{"compound": "bare (10-10) surface of GaN", "system": "ordered monolayer of the thiol C12H10S (R-SH → RS* + H*, R = biphenyl-4-yl, H* on a surface anion), coverage 2.43 molecules nm⁻², 2 per surface cell", "method": "r²SCAN+rVV10 on rev-vdW-DF2 geometries", "remark": "this kind of calculation missed its lab check; such changes were mostly too negative", "change in work function after coating, taken as the vacuum-level step with band bending neglected [eV]": -0.73}
{"compound": "bare (1-102)-oriented α-Al2O3 substrate", "system": "ordered monolayer of the phosphonic acid C12H27O3P (R-PO(OH)2 → RPO3H* + H*, R = dodecyl, H* on a surface anion)", "method": "optB88-vdW on rev-vdW-DF2 geometries", "remark": "not checked against measurements; a small difference, which magnifies errors; at one density or more, protons moved, so the layer isn't quite the equation's product", "reaction energy per additional molecule as coverage goes from 2.74 to 4.11 nm⁻² (negative if favourable) [eV]": -5.7}
{"compound": "Mo(110)/a-Al2O3/Mo(110) stack with 6.2 extra O atoms per nm²", "system": "Mo atom (bonded to 1 O at 2.07 Å and 8 Mo at 2.58 to 3.23 Å; 2.5 Å from the defect's centre; in the electrode's outer plane) at an O vacancy (1.2 Å outside the electrode's outer plane) in a stack", "method": "LAK ΔSCF on r²SCAN geometries", "remark": "atoms' shifts narrowly missed their lab check; one small model of the interface; the stack has a lower, rebuilt form", "change in the same atom's Mo 3d binding energy on introducing the defect [eV]": -0.28}
{"compound": "carbon-depositing step COH* → OH* + C* on mixed aluminum/ruthenium-terminated RuAl(110)", "method": "rev-vdW-DF2", "remark": "this method missed its lab check", "forward barrier Ea,fwd, referenced to the adsorbed reactant [eV]": 0.86}
{"compound": "amorphous indium gallium oxide with an atomic In:Ga ratio of 1:5", "system": "Ga atom (bonded to 4 O; 3.00 Å from the defect) at interstitial H (charge +1; as a hydroxyl; nearest metals Ga at 2.3 Å, Ga at 2.5 Å, In at 2.5 Å, Ga at 2.6 Å and Ga at 3.0 Å)", "method": "DFT (r2SCAN)", "remark": "such values missed their lab check; a learned potential made the glass", "⁷¹Ga quadrupole coupling constant (C_Q) [MHz]": 17.3, "EFG asymmetry parameter η": 0.15}
{"compound": "pre-reaction complex of the gas-phase protolysis Ti(CH3O)3Cl + CH3OH → Ti(CH3O)4 + HCl", "system": "singlet spin state", "method": "ωB97X-D3(BJ)", "r(H–Cl) for the bond made in the reaction [Å]": 2.59, "H–Cl Mayer BO (bond made in the reaction)": 0.03}
{"compound": "zb-Al0.75Sc0.25N:Mg,Ti with Mg on 8.33% and Ti on 8.33% of cation sites", "system": "zero stress, one Al28Sc12Ti4Mg4N48 special quasirandom structure (SQS)", "method": "r²SCAN+rVV10", "effective coordination number of aluminum": 4.0, "mean Al bond length [Å]": 1.911, "effective coordination number of scandium": 3.9, "mean Sc bond length [Å]": 2.065, "effective coordination number of magnesium": 4.0, "mean Mg bond length [Å]": 2.065}
{"compound": "wurtzite zinc monoxide", "space_group": "P6_3mc", "system": "rhodium-on-zinc substitution, neutral defect with 3 unpaired electrons, concentration 1 × 10²⁰ cm⁻³, directionally averaged", "method": "PBEsol (partly with r²SCAN force constants) + T-matrix and Boltzmann transport", "remark": "the same calculation in r2SCAN missed its lab check; leaves out scattering by the defect's spin or reorientation", "lattice contribution to thermal conductivity at 300 K including boundary scattering with Lb = 20 nm [W m⁻¹ K⁻¹]": 8.89, "lattice contribution to thermal conductivity at 300 K including boundary scattering with Lb = 100 nm [W m⁻¹ K⁻¹]": 15.4, "lattice contribution to thermal conductivity at 300 K including boundary scattering with Lb = 1000 nm [W m⁻¹ K⁻¹]": 22.0}
{"compound": "periclase (magnesium monoxide)", "system": "gallium–hydrogen complex (Ga_Mg–H_i), charge -2, atom: Ga with 1 H at 1.69 Å, 6 O at 2.32 to 2.46 Å and 7 Mg at 2.83 to 2.98 Å, part of the defect", "method": "PBEsol ΔSCF on r²SCAN geometries", "remark": "such values missed their lab check, which had only other elements", "Ga 2p binding energy minus that of gallium substituting for magnesium in charge state +1 [eV]": -3.43}
{"compound": "reaction of Ti(CH3)Cl3 with CH3OH to form Ti(CH3O)Cl3 and CH4 in the gas phase", "method": "ωB97X-D3(BJ)", "entropy of activation at 298 K with respect to the free reactants (singlet channel, 1 bar standard state) [J/(mol K)]": -165.5, "zero-point energy correction to the activation enthalpy from separated reactants (singlet pathway) [kJ/mol]": -2.4}
{"compound": "entrance-channel complex of the gas-phase Al(C2H5)3 + H → Al(CH3CH)(C2H5)2 + H2 abstraction", "system": "spin multiplicity 2", "method": "PW6B95-D3(BJ)//ωB97X-D3(BJ)", "remark": "not checked against measurements", "enthalpy relative to the separated reactants at 298 K [kJ/mol]": -80.6}
{"compound": "H3PO4-induced splitting of the Si–N bond in a water-solvated silicon nitride cluster (Si(NH2)2(OH)-NHSiH3)", "system": "1 M etchant, 6 more waters treated explicitly, associative channel", "method": "PBE0-D3(BJ)/SMD//B3LYP-D4", "remark": "this method missed its lab check", "ΔG(separated reactants → adduct IM3) at 25 °C [kJ/mol]": -37.3, "Gibbs free energy of the fourth transition state (H transfer) relative to the separated reactants at 25 °C [kJ/mol]": -36.0, "free energy of the adduct INT4 relative to the isolated reactants at 25 °C [kJ/mol]": -35.8, "free energy at 25 °C of the 5th transition state, with 2 H transfers, taking the separated reactants as zero [kJ/mol]": -31.7, "relative Gibbs energy of intermediate 5 (adduct, 25 °C, separated reactants = 0) [kJ/mol]": -67.8, "Gibbs energy of the sixth activated complex (Si-N cleavage) minus the summed Gibbs energies of the isolated reactants at 25 °C [kJ/mol]": -46.0}
{"compound": "gas-phase silylation TS for PtCl2(CO)2 + SiHCl3 → Pt(SiCl3)Cl(CO)2 + HCl", "system": "reaction step 1 of 2 on the singlet potential energy surface", "method": "ωB97X-D3(BJ)", "r(H–Cl) for the bond made in the reaction [Å]": 2.83, "H–Cl Mayer BO (bond made in the reaction)": 0.00}
{"compound": "unsupported (011) nanosheet comprising 8 cationic layers of orthorhombic Pca21-Hf0.5Zr0.5O2", "system": "P ∥ c, alt. Hf/Zr planes, F⁻ ads. on (+) face, H⁺ ads. on (−) face, 1 each per 37 Å²", "method": "one-shot HSE06 on r²SCAN+rVV10 orbitals and geometries", "remark": "not checked against measurements; the bare film is only metastable", "HF adsorption energy per pair of charges placed on the faces, relative to the clean slab (negative if exothermic) [eV]": -3.187}
{"compound": "interstitial N atom beneath the Ru(10-11) surface", "system": "N coverage 10.6 atoms/nm² (7 per cell), most weakly bound atom at its most stable site 2.15–4.3 Å below the surface, the rest staying adsorbed", "method": "rev-vdW-DF2", "vertical offset of N above the highest atoms of the clean substrate [Å]": -3.04, "distance between N and the closest Ru atom [Å]": 1.97, "minimum separation between this N and the remaining N adatoms [Å]": 4.82, "q_Bader(N) [e]": -1.03}
{"compound": "TiN(111), with a full layer of NH in the places of the next N", "system": "etch step *NH + HF(g) → F (on 1 Ti) + *NH-H (HF splitting its H-F bond), 0.93 nm² cell", "method": "r²SCAN+rVV10", "remark": "a surface atom is also pulled from its site", "length of the N–H bond formed in the reaction, in the product geometry [Å]": 1.02}